- tetragonal AlNbTaW (P4mm), 1/1 SL: MS-B86bl (remark: doubtful: it includes the strain energy of another functional's geometry) heat of formation -0.12 eV/atom
- tetragonal AuCaCoGe$_2$ (I$\bar{4}$m2): HSE06 hybrid DFT (remark: doubtful) heat of formation -0.45 eV/atom